{"formula": "bare Ru(0001)", "case": "reaction AlMe3 → AlMe2* + Me* (AlMe3 = trimethylaluminium) at a full inhibitor layer of bis(dimethylamino)dimethylsilane (bound by SiMe2(NMe2)2 → SiC6H17N2* + ½ H2; 1.9 per nm²), 1.57 nm² cell", "xc": "optB88-vdW//r²SCAN+rVV10", "remark": "not checked against measurements; the inhibitors move aside, over an unknown barrier", "ΔE_rxn (separated reactants → adsorbed products) [eV]": -0.76}
{"formula": "MoO(CH2CHCH2)* fragmentation step giving MoO* + CH2CHCH2* on an Mo(110) slab", "xc": "r²SCAN+rVV10//rev-vdW-DF2", "remark": "this method puts whole depositions too far uphill", "surface reaction energy ΔE, each adsorbate in its own cell [eV]": 0.42}